formula & symmetry & case & functional & remark & result \\
\hline
initially bare amorphous HfO2, then modified (O replaced by 2 Br: 2.5 per nm²) & - & recoil ejection of HfBr from the surface, kick along the outward normal to the group HfBr as a whole with ligands that it shared with its neighbours, which has 3 Hf-O, 3 Hf-Br and 1 Br-Hf bonds to the surface and whose Hf lies 1.62 Å below the highest atom, 1.19 nm² cell at 0 K, one trajectory after a recoil of 20.29 eV, the departing fragment being the kicked atoms with any ligands that hung on them, less any that have broken away & r2SCAN molecular dynamics & a learned potential made the glass & Δz$_{frag}$ at t = 14.57 fs 0.55 angstrom; Δz$_{frag}$ at t = 29.11 fs 1.06 angstrom; Δz$_{frag}$ at t = 44.16 fs 1.53 angstrom; Δz$_{frag}$ at t = 62.25 fs 2.04 angstrom; Δz$_{frag}$ at t = 80.79 fs 2.51 angstrom; Δz$_{frag}$ at t = 104.98 fs 3.04 angstrom \\
cubic Y$_2$O$_3$ & - & substitutional Cu on the Y site, charge -1, spin 1/2, on the Y site with 6 O at a mean 2.28 Å, about C1 symmetry, nucleus: O with 1 Cu at 2.05 Å and 3 Y at 2.24 to 2.33 Å, 2.05 Å from the atom with the most spin & PBEsol on HSE06 geometries & - & Fermi contact hyperfine coupling a$_{iso}$ of ¹⁷O -17.8 MHz; ¹⁷O anisotropic HFCC A$_{aniso}$ (A∥ = A$_{iso}$ + 2A_aniso) -10.5 MHz; ¹⁷O quadrupole coupling constant -3.62 MHz; net spin within the atom's Voronoi cell 0.066 electrons \\
substrate-free film of 6 cation layers cut parallel to (001) from crystalline GeO$_2$ of the α-PbO$_2$ structure type (Pbcn) & - & indexed with a = 4.3 Å, b = 5.3 Å, c = 4.8 Å, (2×1) slab, each surface with 2 adsorbed H$_2$O per 46 Å² & one-shot HSE06 on r2SCAN+rVV10 orbitals and geometries & this method missed its lab check; sensitive to the arrangement of H; the k-mesh can miss a band edge & average bulk-referenced IP of the two surfaces 8.46 eV \\
cleavage of the Si–O bond by aqueous HF$_2$⁻ in the Si(OH)$_2$F-OSi(OH)$_3$ cluster model of SiO$_2$ & - & associative path, 1 extra explicit water, 1 M etchant & ωB97M-V/SMD//B3LYP-D4 & this method missed its lab check; with so few waters the barrier may be far off & contribution of the gas-phase electronic energy to Δ‡G at T = 25 °C 68.7 kJ mol⁻¹; contribution of implicit solvation to the free energy of activation at 25 °C -29.6 kJ mol⁻¹; ΔZPVE term in ΔG‡ (25 °C) -2.2 kJ mol⁻¹; thermal correction to ΔH‡ at 25 °C (ZPE not included) -1.5 kJ mol⁻¹; −TΔS‡ at 25 °C 2.7 kJ mol⁻¹ \\
Co & Fm-3m & C-H pair (interstitial C and interstitial H), 108-site supercell, 2.54 Å apart, sharing 2 host neighbours, C beside 6 Co, H beside 6 Co & RPBE on rescaled r2SCAN geometries & not checked against measurements & pair binding energy (positive when binding is favorable) 0.031 eV \\
amorphous In-Ga oxide (In:Ga = 1:5) & - & Ga atom (bonded to 4 O; 3.24 Å from the defect) at interstitial H (charge +1; as a hydroxyl; nearest metals Ga at 2.4 Å, Ga at 2.6 Å, Ga at 2.9 Å, Ga at 2.9 Å and In at 3.1 Å) & r²SCAN & not checked against measurements; a learned potential made the glass; includes a lasting rearrangement of the glass; without the cell's charged background, about 0.2 eV higher per unit of positive charge; with the core hole its sign may differ & initial-state ΔBE(Ga 1s) vs. the Ga mean in the defect-free film -0.31 eV; initial-state contribution to the Ga 1s binding energy shift, referenced to the same atom with no defect present 0.01 eV \\
α-Al$_2$O$_3$(0001) after chlorination, with 5.1 terminal Cl/nm² and 5.1 bridging OH/nm² & - & reaction O-H* + WF6 → O-WF5* + HF (first ligand exchange), lateral cell size 1.37 nm² & r2SCAN+rVV10 & other bonds change too & zero-point correction to the activation barrier (from an intermediate) -0.03 eV; ΔZPE (separated reactants → transition state) -0.01 eV; zero-point vibrational energy (ZPVE) correction to the energy of reaction, from separated reactants to separated products -0.11 eV \\
one P guest atom on free-standing monolayer 1H-MoS$_2$ with a top-and-bottom pair of V_S (closest possible) & - & at the landing position & HSE06-D3(BJ) on r2SCAN+rVV10 geometries & - & magnetic moment from the integrated net spin density 1 μ_B; theoretical occupied–unoccupied gap at the Brillouin-zone centre (79-atom periodic sheet) 1.24 eV \\
reaction Al(C$_2$H$_5$)$_2$* + NiCl$_2$* → Al(C$_2$H$_5$)$_2$Cl* + NiCl* on the Al-terminated Ni$_2$Al$_3$(10$\bar{1}$1) surface & - & - & r2SCAN+rVV10//rev-vdW-DF2 & this method puts whole depositions too far uphill & energy change of the surface reaction, each species adsorbed on its own 0.15 eV \\
a Ge dangling bond (backed by three O) near the interface of nitrided GeO2 on Ge(001) & - & 5.1 Å into the amorphous GeO2 from interface 1, total charge 0, reaction: Ge• + HCl → Ge-Cl + H & r²SCAN & one path at one site in one model; the released atom ends up bonded, not free; not checked against measurements & forward barrier height 0.87 eV; reverse energy barrier 1.10 eV; reaction energy ΔE$_r$ (E$_{FS}$ − E$_{IS}$) -0.24 eV \\
a single Mn adatom on TiN(111), with a full layer of NH in the places of the next N & - & - & transition-state theory on r2SCAN+rVV10 & this method missed its lab check on barriers; functionals disagree on its spin; an idealized termination & single-path hopping rate in the most favourable direction at 25 °C 1100 s⁻¹; single-path hopping rate in the most favourable direction at 100 °C 96000 s⁻¹; single-path hopping rate in the most favourable direction at 250 °C 1.5e+07 s⁻¹; single-path hopping rate in the most favourable direction at 400 °C 2.5e+08 s⁻¹ \\
zincblende AlAs & F$\bar{4}$3m & interstitial Cu, charge state +1 & HSE06 (partly with r2SCAN force constants) + T-matrix & not checked against measurements; the defect's scattering is probably a little low; a charged defect's resonance can depend on the cell's size & lowest resonance frequency of phonon scattering from scattering phase shifts, sharp and broad resonances alike 1.9 THz \\
bare W(110) & - & F atom (bonded to W; F-W 1.87 Å) of intact adsorbed WF6, coverage 0.88 per nm² & r2SCAN ΔSCF on r2SCAN+rVV10 geometries & not checked against measurements; at best metastable, as a reacted form is lower; a charge-transfer final state, so the main line may lie higher & F 1s BE shift (after adding the work function of the surface without adsorbates, reference: F attached to W in WF$_6$ vapor) -4.67 eV; electronic relaxation part of the work-function-corrected fluorine 1s XPS shift vs. F attached to W in WF$_6$ vapour (Φ of the adsorbate-free surface added) -2.60 eV \\
Si-Si bond cleavage in SiH(OSiH$_3$)$_2$-SiH$_3$ (a cluster model of the native oxide on silicon) by NH$_2$O⁻ in aqueous solution & - & with 3 extra explicit water molecules and 1 M etchant, via an associative route & ωB97M-V/C-PCM//B3LYP-D4 & this method missed its lab check & reactant-complex free energy at 25 °C, referenced to the free reactants 26.2 kJ mol⁻¹; free energy of intermediate 1 (adduct) at 25 °C with respect to the separated reactants -25.8 kJ mol⁻¹; free energy of the Si–Si cleavage transition state TS2 at 25 °C relative to the reactants at infinite separation -3.1 kJ mol⁻¹; ΔG(IM2) relative to isolated reactants (bond cleaved, new group on central atom, T = 25 °C) -19.6 kJ mol⁻¹; TS3 free energy referenced to the free reactants (H transfer, 25 °C) 3.9 kJ mol⁻¹; ΔG of the product complex vs. separated reactants (25 °C) -133.7 kJ mol⁻¹ \\
Ag(001) top electrode / P4mm BaTiO$_3$(001) / SrO-terminated SrRuO$_3$(001) bottom electrode stack under short-circuit conditions & - & film of 17 cation planes, TiO$_2$-terminated on both sides, cubic SrRuO$_3$ perovskite and fcc silver adopting the film's in-plane lattice, abrupt single-domain model, polarized away from the top interface by spontaneous reversal from the opposite polarity & r2SCAN+rVV10 & the same calculation in HSE06 missed its lab check; sensitive to spin; carriers spilled into the film in r2SCAN+rVV10, so barriers and fields reflect a pinned band edge, not the interface & electron Schottky barrier height with polarization pointing away from the interface -0.03 eV; Φ$_n$ (P pointing toward the interface) 0.14 eV; hole injection barrier at the electrode from which the polarization points away 2.25 eV; hole injection barrier at the electrode to which the polarization points 2.09 eV \\
bare RuAl(110) & - & ordered monolayer of the carboxylic acid C11H5F17O2 (R-COOH → RCOO* + ½ H2, R = 1H,1H,2H,2H-perfluorodecyl), 3.19 molecules per nm², 2 per cell & r2SCAN+rVV10 on rev-vdW-DF2 geometries & this kind of calculation missed its lab check; r2SCAN+rVV10's magnetism here may be an artefact; such changes were mostly too negative & work-function modification Δϕ due to the coating 0.90 eV \\